Calculated properties

formula & system & theory & remark & shortest adsorbate–surface Cl–Pt distance [angstrom] \\
\hline
atomic Cl adsorbed on Pt(111), with a quarter layer of O in fcc hollows (2×2) & θ = 0.94 nm⁻² & r2SCAN+rVV10 & the program warned about an electronic state & 2.29 \\